Computed values

Compound & System & Method & Remark & Minimum Rh-Rh bond length between adsorbate and surface [Å] \\
\hline
one rhodium atom adsorbed on the (111) surface of rhodium already carrying 6.0 nitrogen atoms per square nanometer & simulation cell of 1.01 nm² in the surface plane & rev-vdW-DF2 & the layer has a lower arrangement that the search missed & 2.60 \\